Simulation summary

SevenNet-l3i5 (machine-learned potential) run on GeSnSiN4 (I212121) (remark: doubtful: the cell and its end members may not have kept one structure) finished: energy of mixing from GeSi2N4 and GeSn2N4 in the I-42d structure = 9.517 meV/atom